DFT results

BaPa2O6 [P4/mmm] / DFT-PBEsol / ΔHf: -3.53 eV atom⁻¹